amorphous In-Ga-Zn oxide (In:Ga:Zn = 2:1:1), O atom (of a hydroxyl; neighbours In at 2.13 Å (which has 4 O), In at 2.39 Å (6 O), In at 2.57 Å (6 O); H at 0.968 Å; 0.97 Å from the defect) at interstitial H (charge +1; as a hydroxyl; nearest metals In at 2.6 Å, In at 2.8 Å, In at 2.8 Å, In at 3.0 Å and Ga at 3.1 Å)
functional: LAK on r²SCAN geometries
remark: such values missed their lab check; a learned potential made the glass
oxygen-17 quadrupolar coupling C_Q: -6.85 MHz
electric field gradient asymmetry parameter: 0.70